Calculated properties

When Zr2VN3 [Immm] is calculated with r²SCAN-L, the N(E) within ~0.2 eV of E_F is 0.376 states/eV per atom, the spin polarization around the Fermi energy is 28.86 % and the largest local spin magnetic moment μ_spin is 1.919 μ_B.

When HgK₂SiSe₄ [I-42m] (+1.2% uniaxial strain parallel to [001]) is calculated with DFT-PBEsol, the strain energy per atom is 0.814 meV/atom and the σ (uniaxial, tension positive) is 0.819 GPa.

When MnAsSe₄ [P-1] is calculated with MGGAC, the N(E) within ~0.4 eV of E_F is 0.261 states/eV per atom, the spin polarization around the Fermi energy is 6.95 % and the largest local spin magnetic moment μ_spin is 3.236 μ_B.

When Pt₂ZrSSe₅ [P3m1] is calculated with rVV10, the softest optical mode frequency at q = 0 (negative if unstable) is 25.68 1/cm.

When GaHf₂N [P6₃/mmc] (under uniaxial strain of +1.5% in the [1-100] direction, other dimensions fixed) is calculated with PET-OMat-S (machine-learned potential) (remark: without LO-TO splitting), the ω_max(Γ) is 527 1/cm.

We ran PET-OMat-S (machine-learned potential) on SnIn₆ZnN₈ [P-42m] and found that its stiffness matrix element C44 is 81.71 GPa, its Hill-averaged Poisson ratio is 0.294, its longitudinal acoustic velocity (polycrystalline average) is 5.466 km s⁻¹, its polycrystalline transverse sound velocity is 2.955 km s⁻¹ and its elastic Debye temperature θ_D is 392.9 K.

When Zn₂CdMgSe₂S₂ [C2] (biaxial ε_∥ = -1.5%, (001) plane) is calculated with DFT (r2SCAN), the softest optical mode frequency at q = 0 (negative if unstable) is 65.95 1/cm.

When Cu₂AgAsTe₄ [I-42m] (biaxial ε_∥ = +0.8%, (001) plane) is calculated with DFT (r2SCAN), the softest optical mode frequency at q = 0 (negative if unstable) is 35.40 1/cm.

We ran HSE03 on ZnIrCu₂ [P4/mmm] and found that its calculated VBM–CBM gap is 0.00 eV.

We ran HISS on MoS₃ [Imma] and found that its average volume per atom is 18.8 Å3/atom.

We ran DFT-PBEsol on MgY3C [Pm-3m] and found that its average volume per atom is 24.0 Å3/atom.

When Pt₂NbS₃Se₃ [P3m1] is calculated with r²SCAN+D3(BJ), the N(E) within ~0.2 eV of E_F is 0.267 states/eV per atom.